Computed values

revPBE0 predicts that monoclinic Y3In3Ga2N8 in Pm, #6 has a calculated widest gap near the Fermi level of 2.464 eV and a calculated gap between filled and empty levels of 2.464 eV. DFT (PBEsol) predicts that a Ti atom occupying a Zr lattice site in orthorhombic Zr2Zn3Al3 in Pmmm, #47 (substitution level 1/8) has a substitution energy of 0.46 eV. BLYP predicts that a (100) film of W5Mo4 (roughly 9 Å in thickness, outermost W sites occupied by Ta) has a work function of 3.20 eV. AM05 gives O substituting for P (site 3 of 4) in Ga4Al3P7 in I-4m2 (14.3% O) a calculated widest gap near the Fermi level of 0.314 eV and a calculated gap between filled and empty levels of 0.000 eV.